Calculations on gold monochloride [I41/amd] with r2SCAN + SOC yield a undoped conductivity over relaxation time (900 K) of 0.00058 ×10¹⁸ per Ω m s. Calculations on MoW2S6 [P3m1] with HSE06 + SOC yield a undoped conductivity over relaxation time (900 K) of 0.0013 ×10¹⁸ per Ω m s.